Computed values

| formula | symmetry | case | theory | remark | result |
|---|---|---|---|---|---|
| amorphous InGaZnO4 of low density (5.53 g/cm³) | - | O atom (bonded to 1 In and 2 Zn at 1.82 to 2.14 Å), defect-free, quenched sample 2 | r2SCAN | such values missed their lab check; a learned potential made the glass | electric quadrupole coupling constant C_Q of the O-17 nucleus 4.49 MHz; quadrupolar asymmetry 0.39 |
| gaseous Sn(iPr) | - | name: isopropyltin | binary-encounter-Bethe (BEB) theory on Hartree-Fock orbitals with an ωB97M-V threshold | not checked against measurements | electron-impact total ionization cross section (TICS) at 8 eV 0.492 Å²; electron-impact total ionization cross section (TICS) at 10 eV 1.53 Å²; electron-impact total ionization cross section (TICS) at 12 eV 2.50 Å²; electron-impact total ionization cross section (TICS) at 15 eV 4.00 Å²; electron-impact total ionization cross section (TICS) at 20 eV 6.91 Å²; electron-impact total ionization cross section (TICS) at 30 eV 10.6 Å² |
| GaN | - | Pd_Ga, N↑ − N↓ equivalent to 3 μB at q = 0 and 2 μB at q = -1 | HISS + one-dimensional multiphonon theory with HSE06 coupling | from an extrapolated curve; depends on where the coupling is taken; such values missed their lab check badly, and real capture can be far faster | direct NMP electron capture cross section, 300 K, charge state 0 6.5e-24 cm² |
| calcium-doped Hf0.5Zr0.5O2, antipolar orthorhombic phase (Pbca), 3.12% of cation sites doped, 1.56% of oxygen sites vacant as compensation | - | 0% biaxial strain relative to the polar phase's (001) plane, lowest-energy orientation for this phase, one Zr16Hf15CaO63 SQS cell | HSE06 on r2SCAN+rVV10 geometries | not checked against measurements | computed bandgap energy (counting any defect levels) 5.42 eV |
| bare (111) facet of bixbyite-structured In2O3 | - | ligand transfer O* + TiF4 → O-TiF3* + F*, which hands F to a top In atom (originally bonded to 5 O), surface area of 1.78 nm² per cell | HSE06-D3(BJ)//r2SCAN+rVV10 | not checked against measurements; the ligand ends on another atom | product energy with respect to the separated reactants -1.53 eV; reaction energy ΔE = E(product) − E(separated reactants), most favorable site found -1.99 eV |
| Ru | P6_3/mmc, No. 194 | compressed along the [10-10] axis, cell otherwise free to relax | r2SCAN | past the first instability in r2SCAN | lateral strain normal to both the load axis and [-12-10] at 11% axial compression 1.6 %; lateral strain normal to both the load axis and [-12-10] at 12% axial compression 1.4 %; lateral strain normal to both the load axis and [-12-10] at 12.2% axial compression 1.3 %; lateral strain normal to both the load axis and [-12-10] at 12.5% axial compression 1.1 %; lateral strain normal to both the load axis and [-12-10] at 12.8% axial compression 1.0 % |
| Si(100)-(2×1), with one H on each dimer atom | - | reaction PCl3 → PCl2* + Cl*, 1.18 nm² cell, gas at 10 Pa | transition-state theory on r2SCAN+rVV10 | this method missed its lab check on sticking probabilities; with estimated vibrations | log10 of the net rate per site in s⁻¹ at 150 °C, ignoring competing reactions -14.8; log10 of the net rate per site in s⁻¹ at 250 °C, ignoring competing reactions -12.0; log10 of the net rate per site in s⁻¹ at 350 °C, ignoring competing reactions -10.1; log10 of the net rate per site in s⁻¹ at 450 °C, ignoring competing reactions -8.7 |
| the reaction RhCl(PF3)2* + Si* → Rh(PF3)2* + SiCl* on Rh(211) | - | - | r2SCAN+rVV10//rev-vdW-DF2 | the same calculation in rev-vdW-DF2 missed its lab check; a bond is so stretched that an adsorbate may be little more than its pieces; the barrier may be far too high, as the path may not begin at the reactant's lowest pose; only an estimate, as no saddle converged; the slab's lower magnetic state isn't used; further bonds break past the saddle | activation energy Ea (reference: reactants adsorbed separately) 1.33 eV |
| monoclinic Ga2O3 | - | nearest-neighbor N_O–V_O pair, at the global minimum of its migration energy profile | r2SCAN | a rival form or path lies close; not checked against measurements | lowest principal elastic dipole moment at charge +1 and EF = Ev (positive sign: defect expands the lattice) 2.0 eV; P2 (principal elastic dipole components ordered P1 ≤ P2 ≤ P3, positive = expansive), q = +1, EF = E_VBM 4.6 eV; largest principal elastic dipole component, q = +1, Fermi level referenced to and set at the VBM (positive sign for lattice dilation) 6.8 eV |
| amorphous SiO2 film surface with an areal OH density of 4.1/nm² | - | reaction [C4H12NSi]* + Mo(CO)6 → [C4H12NSi]Mo(CO)5* + CO at a full inhibitor layer of bis(dimethylamino)dimethylsilane (bound by SiMe2(NMe2)2 + H* → SiC4H12N* + C2H7N; 2.1 per nm²), less one molecule per cell,, A = 1.45 nm² per cell | r2SCAN+rVV10 | an unconfirmed saddle; one patch of a glass that a learned potential made; the reference layer relaxed to a lower form; the slab has a lower form | transition-state Mo–N distance (reacting atoms) 3.09 Å; transition-state Mo–C distance (reacting atoms) 2.97 Å |
| amorphous HfO2 film surface with an areal OH density of 6.7/nm² | - | (tert-butyl)(dimethylamino)dimethylsilane adsorbed, A = 1.19 nm² per cell | transition-state theory on optB88-vdW//r2SCAN+rVV10 | not checked against measurements; one patch of a glass that a learned potential made | molecular desorption activation energy from the local Arrhenius slope at 250 °C 1.15 eV; base-10 logarithm of the rate constant for desorption of the intact molecule in s⁻¹ at 150 °C 5.5; base-10 logarithm of the rate constant for desorption of the intact molecule in s⁻¹ at 250 °C 8.2; base-10 logarithm of the rate constant for desorption of the intact molecule in s⁻¹ at 350 °C 10.0; base-10 logarithm of the rate constant for desorption of the intact molecule in s⁻¹ at 450 °C 11.2 |
| H in place of one Mo atom 5.0 Å below the Si-terminated tetragonal MoSi2(112) surface | - | H sits at the side of the vacancy, whose formation is included | rev-vdW-DF2 | this method missed its lab check on pure metals | substitution energy (H taken from gaseous ½ H2, Mo returned to solid Mo) 3.85 eV |
| V_O with 2 added H near the a-HfO2/a-InGaZnO4 interface | - | 6.3 angstroms inside the InGaZnO4 (amorphous) from interface 1 | r2SCAN | one site in one model; one charge is only metastable; the glass itself may hold the carrier; the passivant doesn't stay bonded at the defect; a nearby site is lower; a lower state of another sort isn't counted; includes a wider rearrangement of the stack; the same calculation in HSE06 missed its lab check | ε(+4/+2) − E_VBM, a-InGaZnO4 1.67 eV |
| MoP | P-6m2 | free-standing 0.48 nm diameter [2-1-10] nanowire, 4 atoms per repeat, as Mo2P2, 300 K, current along the wire | r2SCAN | not checked against measurements; another spin state competes | ballistic quantum conductance at ΔEF = -0.2 eV 2.08 G₀; ballistic quantum conductance at ΔEF = -0.1 eV 2.36 G₀; ballistic quantum conductance at ΔEF = +0.1 eV 2.00 G₀; ballistic quantum conductance at ΔEF = +0.2 eV 2.00 G₀ |
| reaction of OH⁻ with Si(OSiH3)(GeH3)2-GeH3 in water, breaking the Si–Ge bond (cluster model of native-oxide-covered SiGe) | - | plus 3 explicit H2O, etchant conc. 1 M, proceeding associatively | PBE0-D3(BJ)/SMD//B3LYP-D4 | this method missed its lab check; rough, as its top isn't a saddle; ωB97M-V's barriers for Ge and SiGe are far above those from measured etch rates | Gibbs free energy of activation ΔG‡ at 25 °C for the greatest climb from the reactants or any previously reached minimum 38.6 kJ mol⁻¹; per-bond log10 TST rate (rate in s⁻¹) for 1 M etchant at T = 25 °C 6.0 |
| clean Si-terminated ScSi(110) surface (CrB-type structure) | - | cleavage plane chosen to leave the surface layer 0.60 Å above the adjacent (Si) layer, primitive (1×1) cell | r2SCAN | - | top interlayer relaxation Δd12 (negative = contraction) -16.3 % |
| β-Si3N4(0001) surface with 6.0 NH2 and 6.0 NH groups per nm² | - | Al atom (in C2H7AlN; bonded to N and C, and to 3 N of the surface) of the adsorbed product of the step N-AlEt2* + NH3 → N-AlEt(NH2)* + C2H6 (earlier: AlEt3 monomer binds at N-H and loses Et as C2H6), adsorbate coverage of 0.67 per nm² | r2SCAN ΔSCF on r2SCAN+rVV10 geometries | its lab check passed, but had no case like this; its calibration, in a metal, may not carry over; the product may have lower forms | binding energy Eb of the aluminum 2p3/2 level with respect to the vacuum level of the surface without adsorbates (calibrated to one measured line) 76.97 eV |
| splitting of surface-bound NbCl into adsorbed niobium and chlorine atoms on Si-terminated NbSi2(10-12) | - | - | optB88-vdW//rev-vdW-DF2 | this method puts whole depositions too far uphill; the surface itself rearranges | ΔE of reaction with adsorbates at infinite separation 0.82 eV |
| gadolinium- and fluorine-doped tetragonal HfO2 (space group P42/nmc) with Gd on 6.25% of the cation sites and F on 3.12% of the anion sites | - | relaxed lattice parameters and positions (zero stress), one Hf30Gd2O62F2 SQS, no configurational averaging | r2SCAN+rVV10 | the tetragonal cell is distorted, and is tetragonal only on average | crystallographic density 10.346 g/cm^3; effective polar phonon frequency 185 cm⁻¹ |
| the reaction MoO2Cl2* + BH2* → MoO2Cl* + BH2Cl* on Mo(111) | - | - | rev-vdW-DF2 | this method puts whole depositions too far uphill | ΔE of reaction with adsorbates at infinite separation 0.50 eV |
| substitutional Au on the Se site in freestanding InSe monolayer | - | - | HSE06 | a lower bound, as the guest's own compounds aren't counted; not checked against measurements | formation energy at q = 0 under indium-rich conditions with face-centered cubic gold as the Au source 1.60 eV; formation energy at q = 0 under selenium-rich conditions with face-centered cubic gold as the Au source 2.89 eV |
| P21/c Hf0.5Zr0.5O2 with 6.25% of the cations replaced by Ti | - | +2% biaxial strain relative to the polar phase's (111) plane, lowest-energy orientation for this phase, one Hf15Zr15Ti2O64 SQS cell | LDA | not checked against measurements | total energy difference with respect to the Pca2_1 ferroelectric film -18.0 meV per formula unit |
| Cu substituted at the W position in non-crystalline W39Si23N38 | - | average over sites | PBEsol on r2SCAN geometries | not checked against measurements; a learned potential made the glass; some hops differ from the host atom's; sites were chosen for an easy hop of the host's atom | dopant–vacancy pair binding energy, adjacent W vacancy, positive if attractive 0.09 eV; excess activation energy of vacancy-mediated hopping over W's own (hop barrier difference less vacancy binding) -0.72 eV |
| alpha-Al2O3 | - | C_O, charge +3, spin 1/2, about C1 symmetry, nucleus: C with 2 O at 1.41 to 1.43 Å and 2 Al at 2.16 to 2.18 Å, part of the defect and with the most spin | DD-PBE0 on HSE06 geometries | - | isotropic ¹³C hyperfine coupling constant 125 MHz; ¹³C anisotropic hyperfine parameter b (A∥ = a + 2b) 73.1 MHz; N↑ − N↓ in the atom's Voronoi cell 0.627 electrons |